Computed values

[r²SCAN] amorphous In-Ga-Zn oxide (In:Ga:Zn = 2:1:1), O atom (bonded to 3 In and 1 Ga; 2.48 Å from the defect) at an O vacancy holding one H (charge -1; as H on metal; the missing O was bonded to 3 In and 1 Zn; nearest metals Ga at 1.6 Å, In at 1.7 Å, In at 2.4 Å, Zn at 3.0 Å and In at 3.6 Å) (remark: such values missed their lab check; a learned potential made the glass; metals trap two of the electrons, and in HSE06 such forms are almost never as stable as charge +1): C_Q(¹⁷O) = 3.49 MHz, EFG asymmetry parameter η = 0.47
[LAK on r2SCAN geometries] a-InGaZnO4 (cooling rate 3 K/ps), O atom (bonded to 1 In, 1 Ga and 2 Zn; 3.89 Å from the defect) at interstitial H (charge +1; as a hydroxyl; nearest metals In at 2.5 Å, In at 2.7 Å, In at 2.7 Å, Zn at 2.7 Å and Ga at 2.7 Å) (remark: such values missed their lab check; a learned potential made the glass): C_Q(¹⁷O) = 2.99 MHz